DFT results

Q: What does r²SCAN ΔSCF on r²SCAN+rVV10 geometries give for a surface Cu atom (bonded to 2 O, and to Cl of the adsorbate; 0.5 Å below the adsorbate-free surface's top heavy atom) beside reacted Si2Cl6 (split into Cl4Si2 (on Cu and O) and 2 × Cl (on Cu)) on clean (111)-oriented Cu2O surface (surface coverage 0.81 nm⁻²) (remark: its lab check passed, but had no case like this; another termination may be more stable; the surface is metastable, as it has a lower form; other products may be lower; less sure for a transition metal in a compound)?
A: The initial-state part of the Cu 2p3/2 shift (relative to the substrate's own line) is -0.57 eV.